[HSE06] cubic Y2O3 (Ia-3), F on O's site next to Ge on Y's site (remark: some electrons of F_O–Ge_Y(-4) may be the host's own; the host may rearrange around F_O–Ge_Y(-4); some electrons of Ge_Y(-3) may be the host's own): binding energy of the complex for (F_O-Ge_Y)[4-] formed from F_O[-] + Ge_Y[3-] (positive if bound) = 0.87 eV
[HSE06] β-Ga2O3 (C2/m), Be on Ga's site next to Sn on Ga's site: binding energy of the complex for Fermi level at the host's own trapped hole's level (positive if bound) = -0.18 eV, binding energy of the complex for Fermi level in the middle of the gap (positive if bound) = 0.51 eV, binding energy of the complex for Fermi level at the conduction band minimum (positive if bound) = 0.51 eV, binding energy of the complex for neutral pair from neutral constituents (positive if bound) = 3.50 eV